DFT results

formula  case  functional  remark  result
Si0.5Ge0.5(100)-(2×1), with one F on each dimer atom  etch step (*Si)2GeF2 + HF(g) → (*Si)GeF3 + *SiH (HF breaking the Ge-Si back bond; once the site has reacted with 1 F2), at a site where one Ge atom starts bonded to F at 1.72, F at 1.77, Si at 2.39, Si at 2.40 Å, 1.22 nm² cell  RPBE//r2SCAN+rVV10  r2SCAN+rVV10 missed its lab check on barriers; one random arrangement of the alloy  intrinsic barrier from the adsorbed state 1.79 eV; energy of the transition state relative to the isolated reactants 1.76 eV; transition-state energy relative to the final state, E_TS − E_FS 1.61 eV
β-phase Si₃N₄ (0001) surface functionalized with NH₂ at 6.0 groups/nm² and NH at 6.0 groups/nm²  etch step (*N)2(*NH)SiH + H2O(g) → (*N)2SiH(OH)···*NH2 (H2O adding across the Si-N back bond (to *NH)), 1.50 nm² cell  HSE06-D3(BJ)//r2SCAN+rVV10  r2SCAN+rVV10 missed its lab check on barriers  ΔE‡ relative to the adsorbed reactants 1.61 eV; E(TS) − E(separated reactants) 1.19 eV; back-reaction barrier 0.68 eV